* InAlPAs [Pmm2]: PW91 E_form -0.40 eV per atom